We ran r²SCAN+rVV10 on MgGa2GeN4 (Pmn21) and found that its crystallographic density Dx is 5.27 g/cm3, its energy relative to competing phases is 4 meV per atom and its cohesive energy of the solid is 4.62 eV atom⁻¹.

We ran DFT (r2SCAN) on RuVO4 (Cmmm) and found that its mean interband contribution to Im ε between 800 and 2500 nm is 12.6, its mean absorption cross section per unit volume of a small sphere in water at wavelengths from 700 to 1350 nm is 18.8 μm² per μm³ and its mean absorption cross section per unit volume of a small sphere in water at wavelengths from 400 to 700 nm is 14.4 μm² per μm³.

We ran DFT (r2SCAN) on the Y3Pt3InSb2 (100) surface (Imm2) and found that its electron work function is 3.7 eV.

We ran r²SCAN+rVV10 on the (210) surface of AlSb (Pa-3) and found that its surface energy σ is 0.7 J/m².

When TaFe6Ge6 (P6/mmm) is calculated with DFT (r2SCAN), the crystallographic density Dx is 8.95 g/cm3, the energy relative to competing phases is 29 meV per atom, the cohesive energy of the solid is 4.63 eV atom⁻¹ and the D(EF) is 0.49 per eV per atom.

We ran DFT (r2SCAN) on Zr3WC4 (R-3m) and found that its crystallographic density Dx is 8.56 g/cm3, its energy relative to competing phases is 69 meV per atom, its cohesive energy of the solid is 7.66 eV atom⁻¹ and its D(EF) is 0.26 per eV per atom.

We ran r²SCAN+rVV10 on the Au2Cd3 (10-10) surface (P-3m1) and found that its electron work function is 4.1 eV.

We ran r²SCAN+rVV10 on Zn3AsP (Pmm2) and found that its volume is 19 Å3/atom.